Simulation summary

Rh<sub>7</sub>Pt (Fm-3m) by r2SCAN -> average volume per atom 14 Å³/atom
Ta<sub>4</sub>Ni<sub>5</sub>Sn<sub>5</sub> (I-4) by r2SCAN -> ⟨V<sub>Bader</sub>⟩(Ta) 16.0 Å^3, ⟨V<sub>Bader</sub>⟩(Ni) 16.4 Å^3, ⟨V<sub>Bader</sub>⟩(Sn) 22.7 Å^3
Ba<sub>2</sub>IrZn (R3m) by r2SCAN+rVV10 -> average volume per atom 36 Å³/atom
Hg<sub>4</sub>Br (C2/m) by r2SCAN+rVV10 -> ⟨V<sub>Bader</sub>⟩(Hg) 26.0 Å^3, ⟨V<sub>Bader</sub>⟩(Br) 30.7 Å^3